{"formula": "rutile TiO₂ supercell (8 formula units) containing 2 oxygen vacancies and 4 La substituting for Ti", "case": "lowest arrangement found, stress-free, space group Cc, the ideal rutile cell's axes a ≤ b", "xc": "PBEsol on r²SCAN+rVV10 geometries", "remark": "not checked against measurements; the rutile cell is probably only metastable; the rutile cell is partly reconstructed", "avg. O Born effective charge (BEC, aa component) [e]": -2.50, "mean oxygen dynamical effective charge along the b axis [e]": -2.50, "mean oxygen Born dynamical charge along c [e]": -2.69}
{"formula": "Al₂O₃(0001) (α phase, clean surface)", "case": "ordered monolayer of the carboxylic acid C11H5F17O2 (R-COOH → RCOO* + H*, R = 1H,1H,2H,2H-perfluorodecyl, H* on a surface anion), 2-molecule cell, 2.04 molecules/nm²", "xc": "r²SCAN+rVV10 on rev-vdW-DF2 geometries", "remark": "this kind of calculation missed its lab check; such changes were mostly too negative; a surface atom has sunk, which raises the work function, and another form may be as low", "work function change upon coating (vacuum level shift, no band bending) [eV]": 0.33}